1. uncovered (110) face of molybdenum, band of the in-plane vibration of H bonded to three Mo (mixed with the up-and-down vibration of H bonded to three Mo; the 3rd highest in wavenumber of 3 such; 2 modes per cell) at the reacting site after the step SiH3* → SiH2* + H* (earlier: SiH4 dissociates at its bond to H), slab model with a cell area of 1.1 nm²: r2SCAN+rVV10 (remark: such values missed their lab check in r2SCAN+rVV10; the product may have lower forms) ν̃_harm of the band's lowest-wavenumber component 784 cm^-1, highest harmonic normal-mode frequency within the band 807 cm^-1
2. baddeleyite (zirconia), Pt_Zr center, charge -1, spin 1/2, about C1 symmetry, nucleus: Zr with 7 O at 1.99 to 2.32 Å, 3.97 Å from the atom with the most spin: HSE06 hybrid DFT (remark: not checked against measurements; this charge is never the stable one) ⁹¹Zr quadrupole coupling constant C_Q -31.9 MHz, quadrupolar asymmetry parameter η_Q 0.48
3. tantalum nitride (P-62m, #189), interstitial C diffusion, kick-out ground state C_N, highest-energy saddle point along [001], 1 N nearest neighbours, N host atoms displaced from lattice positions: r2SCAN meta-GGA partial charge on carbon from Bader analysis -0.69 e, C Bader volume 8.1 Å^3
4. Si(100)-(2×1), with one F on each dimer atom, one impact of a neutral 5 eV H atom, incident along the normal, aimed at a point 0.1 Å from the highest Si atom, on a line that passes 0.59 Å from F 1.5 Å above the top and 0.10 Å from Si at the top, slab at 0 K, depths below the host's highest atom, negative above it: r2SCAN molecular dynamics (remark: the total energy wasn't well conserved; one trajectory, not a mean) increase in potential energy at t = 0.3 fs -0.01 eV, increase in potential energy at t = 2.3 fs 0.04 eV, increase in potential energy at t = 4.4 fs 0.38 eV, increase in potential energy at t = 6.6 fs 1.17 eV, increase in potential energy at t = 9.1 fs 2.09 eV, increase in potential energy at t = 11.6 fs 0.69 eV
5. amorphous SiO2 surface carrying 4.1 × 10¹⁴ OH/cm², gain peak (mostly the Si-C stretch of C bonded to two C and Si) in the infrared difference spectrum (after less before, reacting groups only, field normal to the surface, 20 cm-1 line width) of the step O-H* + SiPh(OMe)3 → O-SiPh(OMe)2* + MeOH, slab model with a cell area of 1.5 nm²: r2SCAN+rVV10 (remark: not checked against measurements; one small patch, and a learned potential made the glass; the product may have lower forms) ΔI_IR gained per cell (equal-height single line) 14 km/mol
6. zinc-blende gallium antimonide (F-43m, #216), Mn_Ga center, ground-state structure at each charge state q: r2SCAN meta-GGA (remark: not checked against measurements) Ω_rel for q = -1 with E_F at the valence-band maximum 3.1 Å^3, V_rel (q = -1, E_F = CBM) -19.5 Å^3, dE_f/dε_∥ ((001) biaxial strain, tension positive, charge state -1, E_F = E_VBM) -12 meV/%, slope of defect formation energy vs. tensile strain, uniaxial stress along [110], charge -1, Fermi level at the valence band edge -6 meV/%
7. amorphous In-Ga mixed oxide with a molar In-to-Ga ratio of 1:5, O atom (neighbours Ga at 1.85 Å (which has 4 O), Ga at 1.96 Å (5 O), In at 2.13 Å (5 O)), pristine, quenched model 2, 1 eV broadening, energies calibrated against the measured ZnO peak: r2SCAN with half a core hole (remark: such values missed their lab check; a learned potential made the glass) onset energy of the oxygen K-edge NEXAFS spectrum at the 0.25 Mb level 532.11 eV, centroid energy of the O K-edge absorption spectrum between 528 and 548 eV 539.17 eV, O K-edge NEXAFS peak position (1st of 4) 533.9 eV, energy position of oxygen K-edge XANES peak 2 of 4 536.1 eV, energy of the 3rd of 4 peaks in the O K-edge XAS spectrum 538.9 eV, O K-edge XAS peak position (4th of 4 peaks) 541.0 eV
8. TiN(111), with a full layer of O in the places of the next N, and H on one O in three, band of the symmetric Ti-O stretch of O bonded to three Ti (the lower in wavenumber of 2 such; 7 modes per cell), 0.9 nm² cell: r2SCAN+rVV10 (remark: not checked against measurements; an idealized termination) out-of-plane IR intensity per cell 0.0 km/mol
9. GaN(0001) with three NH2 and one NH3 per four top-layer Ga atoms, one on each, etch step *Ga + *NH2 + HCl(g) + H2O(g) → *Ga-Cl + H2O(g) + NH3(g) (HCl turning NH2 into NH3, with H2O as the proton's relay), in-plane supercell area: 1.05 nm2: transition-state theory on RPBE//r2SCAN+rVV10 (remark: not checked against measurements; the polar slab has an unscreened field; the saddle may be that of another motion) log10(k/s⁻¹) from an intermediate at 25 °C 5.6, log10(k/s⁻¹) from an intermediate at 250 °C 9.7, log10(k/s⁻¹) from an intermediate at 600 °C 11.9
10. rhombohedral bismuth selenide, La_Bi center, using elemental reference phases for the atomic chemical potentials: HSE06 hybrid DFT (remark: a hybrid suits this metal reservoir poorly; not checked against measurements) formation energy ΔE_f with the Fermi level at the center of the bandgap -4.34 eV, energetically most favorable charge state, Fermi level halfway between VBM and CBM 0.00 e, formation energy in the 0 charge state with the Fermi level at the valence band maximum -4.34 eV
11. N dangling bond backed by three Ga, with the N replaced by Se, near the SiO2/polar Al0.25Ga0.75N interfaces, depth 1.1 Å in the Al0.25Ga0.75N, N-polar (000-1) face against SiO2, interface 2: HSE06 hybrid DFT (remark: one site in one model; the defect moves or rebonds away from this site) total spin moment in charge state +1 1 μ_B, length of the shortest bond formed by the Se atom, with O, charge state +1 2.165 Å, net atomic charge on the Se atom from IAO population analysis, charge state +1 0.20 e, Hirshfeld spin on the main spin-bearing atom, O, q = +1 0.46 μ_B
12. wurtzite-structure GaN containing 4.17 at.% strontium and 4.17 at.% hafnium relative to total cations, stress-free, single Ga44Sr2Hf2N48 special quasirandom structure, lowest-barrier path found without constraints for polarization reversal in 48 formula units: DFT-LDA (remark: not checked against measurements) ΔE_sw (switching barrier) 103.5 meV per formula unit
13. the reaction Al(N(CH3)2)2(EtCp)* → Al(N(CH3)2)(EtCp)* + N(CH3)2* on Al/Ru-terminated RuAl(110): harmonic transition-state theory on r2SCAN+rVV10//rev-vdW-DF2 (remark: the same calculation in rev-vdW-DF2 missed its lab check on barriers; an adsorbate's ring lies on the surface, and has nearly left its metal; the slab's lower magnetic state isn't used) log10(k_f/s⁻¹) at 200 °C -0.1, log10(k_f/s⁻¹) at 300 °C 2.4, log10(k_f/s⁻¹) at 400 °C 4.1, log10 k_b (s⁻¹ per site, unit coverages) at 300 °C 6.8
14. 4H-SiC (P63mc) with Be on 1.56% of the Si sites (7.6×10²⁰ cm⁻³), periodic array of neutral dopants, site beside 4 C (hexagonal), at the undoped r2SCAN lattice, site symmetry 3m, no spin-orbit coupling: r2SCAN meta-GGA (remark: not checked against measurements; another form is close in energy, and other methods may prefer it; its carriers are neither clearly free nor bound; the valence band edge is ill-defined) energy shift on doping of the lowest component of the split valence band maximum in the minority-spin channel -0.162 eV, minority-spin spectral weight of the lowest level of the split valence band edge 50 %, energy shift on doping of the second-lowest component of the split valence band maximum in the minority-spin channel 0.338 eV, host VBM character of the second-lowest VBM-derived minority-spin level 49 %
15. m-hafnium oxide, Se_O center, charge +3, spin 1/2, on the O site with 3 Hf at a mean 2.08 Å, about C1 symmetry, nucleus: Se with 2 O at 1.93 to 1.98 Å and 3 Hf at 2.55 to 2.83 Å, part of the defect and with the most spin: r2SCAN on HSE06 geometries (remark: this charge is never the stable one; the isotropic part lacks core polarization; in a test radical the isotropic part was over 25% off the all-electron value) isotropic ⁷⁷Se hyperfine coupling constant 1128 MHz, anisotropic ⁷⁷Se hyperfine coupling constant b (A∥ = a + 2b) 257 MHz
16. amorphous In-Ga-Zn oxide (In:Ga:Zn = 1:3:6), O atom (bonded to 2 Ga and 1 Zn; 2.91 Å from the defect) at an O vacancy holding two H (charge +2; as one H on metal and a hydroxyl; the missing O was bonded to 1 Ga and 3 Zn; nearest metals Ga at 1.6 Å, Zn at 2.1 Å, Zn at 2.1 Å, Zn at 2.6 Å and In at 3.4 Å): HSE06 on r2SCAN geometries (remark: such values missed their lab check; a learned potential made the glass) nuclear quadrupole coupling constant C_Q of ¹⁷O 4.98 MHz
17. splitting of the silicon model compound SiH(SiH3)2-SiH3 at the Si-Si bond by the F⁻ anion in water, extra explicit H2O: 6, etchant: 1 mol/L, pathway: direct, no adduct: ωB97M-V/SMD//B3LYP-D4 (remark: this method missed its lab check) contribution of the gas-phase electronic energy to Δ‡G at T = 25 °C 9.6 kJ mol⁻¹, contribution of implicit solvation to the free energy of activation at 25 °C 68.2 kJ mol⁻¹, ZPE contribution to ΔG‡ at 25 °C -13.7 kJ mol⁻¹, thermal enthalpy term ΔH‡_therm of the Gibbs energy of activation at 25 °C 2.5 kJ mol⁻¹, entropic contribution (−TΔS‡) to the Gibbs free energy of activation at 25 °C 47.8 kJ mol⁻¹
18. α-alumina (R-3c, #167), Tc_Al center, charge +3, spin 1/2, about C1 symmetry, nucleus: Tc with 6 O at 1.76 to 1.97 Å, part of the defect and with the most spin: HSE06 hybrid DFT (remark: transition-metal guests' couplings missed their lab check; the orbital term is left out, and may be large) ⁹⁹Tc dipolar hyperfine constant b (A∥ = a + 2b) -135 MHz
19. pentatitanium trisilicide (P6_3/mcm, #193), F_i center, lowest-energy site, F coordinated by 6 Ti, F from HF with H2 released: RPBE on rescaled r2SCAN geometries (remark: not checked against measurements) dissolution energy neglecting zero-point vibrations -0.73 eV, ΔE_sol (with r2SCAN ZPE correction) -0.79 eV
20. the reaction AlH(CH3)2* → Al(CH3)2* + H* on Al/Sc-terminated Al3Sc(111) precovered with 2.5 Me-amd per nm², 2.03 nm² cell, Me-amd: N,N'-dimethylacetamidinate: RPBE//rev-vdW-DF2 (remark: the clean surface was searched harder than the layer; the clean surface's cell may differ in width) ΔE_TS relative to the clean surface (gas-phase reference for both) 1.46 eV
21. a Si dangling bond (backed by two Si and one O) with As in place of the Si near the interface of Al2O3 on Si(001), 0.6 Å into the Si from interface 2, the lower (001) face of Si against Al2O3: r2SCAN meta-GGA (remark: one site in one model; shallow levels aren't counted) charge state of lowest formation energy with E_F at the silicon valence band edge -1 e, q at E_F = E_CBM of Si -2 e
22. amorphous GeSe2, one CH4 molecule, at one cell's bottleneck, centred 2.5 Å from the nearest atom of the undisturbed glass, closest contact H to Se 2.51 Å: r2SCAN+rVV10 (remark: a learned potential made the glass) length of the diffusive jump over the energy barrier 5.4 Å, Δr_max of the glass atoms (initial to final state of the jump) 1.0 Å, migration energy E_m for that individual jump from its shallower side, computed with coarser settings 0.50 eV, energy barrier for that single jump from its lower-energy side at coarser settings 1.16 eV
23. uncovered (111) face of iridium, band of the skeletal bend at CH bonded to two C and Ir (mixed with the bend of CH bonded to two C and Ir; skeletal bend at Ir bonded to two C and 9 Ir; the highest in wavenumber of 4 such; 2 modes per cell) at the reacting site after the step RuCp2 → Ru(C5H5)* + C5H5*, slab model with a cell area of 1.0 nm²: rev-vdW-DF2 (remark: not checked against measurements; the product may have lower forms) out-of-plane IR intensity per cell 0.0 km/mol
24. amorphous Ga2O3, O atom (bonded to 3 Ga; 2.82 Å from the defect) at an O vacancy holding one H (charge +1; as H on metal; the missing O was bonded to 3 Ga; nearest metals Ga at 1.7 Å, Ga at 2.1 Å, Ga at 2.3 Å, Ga at 3.3 Å and Ga at 3.3 Å): r2SCAN meta-GGA (remark: not checked against measurements; a learned potential made the glass; without the cell's charged background, about 0.2 eV higher per unit of positive charge; with the core hole its sign may differ) initial-state chemical shift of the O 1s binding energy from its mean in the defect-free film -0.25 eV, defect-induced initial-state shift in the O 1s binding energy of the same atom -0.12 eV